Computed values

According to DFT (PBE), NaMnO2 [P-1] (-0.5% uniaxial strain along [001]) has a lattice constant a of 2.853 Å, a lattice constant b of 3.269 Å, a lattice constant c of 5.547 Å, a density of 4.066 g/cm³, a mean distance to the nearest neighbour of 2.026 Å and a shortest distance from O to its first shell of neighbours of 1.916 Å. When unstrained NaMnO2 (β, Pmmn) is measured, the density is 4.2 g/cm³.
According to SCAN, FeCl3 (ferric chloride) [Pm-3m] (P = 8 GPa) has a net magnetic moment of 0.0 μB per atom.
According to vdW-DF-cx, Ir2RhMo [P3m1] (remark: doubtful: it includes the strain energy of another functional's geometry) has a formation energy of -0.1 eV per atom.
According to DFT (LDA), NbTaO5 [Pm] (-2% [001] uniaxial strain) (remark: doubtful) has a mean electron effective mass of 0.68 electron masses.
At the LAK level, InAlSc2Y2N6 [P2/m] shows a computed smallest direct gap of 1.485 eV.
According to AM05, CdMgSSe [P3m1] ((10-10) in-plane biaxial strain of -0.8%) has a computed smallest direct gap of 1.551 eV.
At the DFT (PBE) level, C15 Mn2Zr [Fd-3m] (collinear AFM, moments changing sign from one (001) plane to the next) shows a computed band gap of 0.0 eV.
According to DFT (PBEsol), Ni2Co2As3P [Pmm2] (P = 20 GPa) has a density of states within about 0.2 eV of the Fermi level of 0.541 states/eV per atom.
According to HSE06@PBE, MgSiO3 (magnesium metasilicate) [Cm] has a computed smallest direct gap of 3.438 eV. When MgSiO3 (enstatite, Pbca) is measured, the band gap is 8.8 eV (300 K, normal-incidence specular reflectance).
At the DFT (PBE) level, Ti4GeSi7 [C2] (-1.2% [001] uniaxial strain) shows a lattice constant a of 4.856 Å, a lattice constant b of 8.309 Å, a lattice constant c of 8.502 Å, a density of 4.460 g/cm³, a mean distance to the nearest neighbour of 2.526 Å and a shortest distance from Ge to its first shell of neighbours of 2.567 Å.
According to DFT (PBEsol), Si5GeN8 [Pm] (-0.75% [100] uniaxial strain) has a mean electron effective mass of 0.47 electron masses.
According to SevenNet-l3i5 (machine-learned potential), Sr2SeSO2 [R3m] has a bulk modulus of 40 GPa.